crystal, space group, system, theory, result
CaAl2S4, I-4, compare: structure, GGA-PBE, volume per atom (PBE) 23.83 Å^3/atom; formation energy ΔEf at the Perdew–Burke–Ernzerhof level -1.381 eV atom⁻¹
thallium(I) fluoride (TlF), "P4/nmm, no. 129", -, HSE06, calculated lowest direct bandgap 3.81 eV
Au2CdIn2, P63/mmc, -, "r2SCAN, from the optical spectrum", intraband plasma frequency 7.20 eV
BiSbO2I2, "Cm, no. 8", -, r²SCAN, calculated lowest direct bandgap 2.23 eV
K2ZrH6, "P-62m, no. 189", -, r2SCAN+rVV10, atomic volume 13 Å^3/atom
PtSiO4, "Cmcm, no. 63", -, GGA-PBE, density 7.07 g/cm³; decomposition energy ΔEd (compound minus competing phases) 250 meV/atom; cohesive energy per atom 5.15 eV atom⁻¹; electronic DOS g(EF) 0.06 per eV per atom
BaBiO2I, Cmcm, -, "PET-OMAD, Reuss's bound at 300 K (on a structure that the potential relaxed and DFT didn't)", Reuss bulk modulus at 300 K from a machine-learning interatomic potential 27 GPa
Rb4(N3)3I, "I4/mmm, no. 139", -, r2SCAN+rVV10, magnetic moment per atom 0.0 μB/atom